Computed values

Q: What does r2SCAN give for AgCd<sub>2</sub>AlO<sub>4</sub> (I-42m, no. 121)?
A: The elastic shear modulus is 21.0 GPa, the Young's modulus (Y) is 59.2 GPa, the negative ratio of transverse to axial strain is 0.41, the volumetric mass density is 6.14 g/cm^3, the B is 108 GPa and the universal anisotropy index (5G_V/G<sub>R</sub> + K<sub>V</sub>/K<sub>R</sub> − 6) is 1.5.